formula & space group & system & method & remark & surface energy [J/m2] & experiment \\
\hline
Na₂AlNbO₅ & Cc & (110) slab & r2SCAN & - & 1.09 & - \\
Ag₃Au₃Ge₄Si₆P₁₂ & R3m & (101̄0) slab & r2SCAN & may be polar & 0.98 & - \\
Ba₄Tc₆O₁₉ & I23 & (211) slab & r2SCAN & - & 0.71 & - \\
BiPt₅Se₃ & Pc & (304̄) slab & r2SCAN & perhaps lowered by a distortion & 0.87 & - \\
SiAs₁₂O₂₀ & I4̄ & (001) slab & r2SCAN & may be polar & 0.48 & - \\
diamond-cubic Ge & Fd-3m & (110) surface & r2SCAN & - & 1.21 & Ge (Fd-3m): surface energy 1.06 J/m² ({111} implied) \\
B₆O₇N₅H₁₁ & P2₁ & (101̄) slab & r2SCAN+rVV10 & - & 0.51 & - \\
L10 MgIn & - & (112) slab & r2SCAN & - & 0.61 & - \\
Mg₂Hg & P4/nmm & (111) slab & r2SCAN & - & 0.59 & - \\
MgCd₃Se₄ & P4̄3m & (100) slab & r2SCAN+rVV10 & - & 0.60 & - \\
BaAg₄Al₄ & I422 & (112) slab & r2SCAN & - & 0.92 & - \\
BaAg2 & P6/mmm & (11-22) surface & r2SCAN & - & 0.56 & - \\
MnSnN₂ & Pna2₁ & (120) slab & r2SCAN & - & 1.07 & - \\
Zn12GaAl3Sb8Te10 & P1 & (011) surface & r2SCAN+rVV10 & may be polar & 0.54 & - \\
MgZr₂N₃ & Immm & (001) slab & r2SCAN & - & 1.42 & - \\
Hg9Al2Ge4F24 & P-3 & (10-12) surface & r2SCAN+rVV10 & perhaps lowered by a distortion & 0.45 & - \\
Y₃O & R3̄c & (101̄0) slab & r2SCAN & - & 1.02 & - \\
Hf₂Nb₉Tc & Pmm2 & (011) slab & r2SCAN & - & 2.30 & - \\
NO2F & Cmcm & (311) surface & r2SCAN+rVV10 & - & 0.11 & - \\
Sr2Ir3O8 & C2/m & (100) surface & r2SCAN & - & 0.86 & - \\
scandium monoselenide (ScSe) & P6₃/mmc & (202̄1) slab & r2SCAN & - & 0.82 & - \\
YSbO₃ & R3̄ & (0001) slab & r2SCAN & - & 0.07 & - \\
TlAgS & Pnma & (100) slab & r2SCAN & - & 0.22 & - \\
CdBe₅Se₆ & R3 & (101̄0) slab & r2SCAN & - & 0.40 & - \\
Sc6AsSe5 & C2/m & (131) surface & r2SCAN & - & 0.55 & - \\
TiSn₃O₅ & R3 & (101̄1) slab & r2SCAN+rVV10 & - & 0.26 & - \\
O3-sodium cobalt oxide & R3̄m & (101̄1) slab, without spin polarization & r2SCAN+U & - & 1.67 & - \\
SrIn2As2 & P63/mmc & (0001) surface & r2SCAN+rVV10 & - & 1.00 & - \\
Cs₂Si₂Te₂S₃ & P2₁3 & (100) slab & r2SCAN+rVV10 & - & 0.20 & - \\
AgGe₂SbTe₄ & R3m & (112̄6) slab & r2SCAN+rVV10 & perhaps lowered by a distortion & 0.45 & - \\
NdAg₂Ge₂ & I4/mmm & (114) slab & r2SCAN & - & 1.06 & - \\
MoReSi₂ & P2₁ & (111) slab & r2SCAN & - & 2.43 & - \\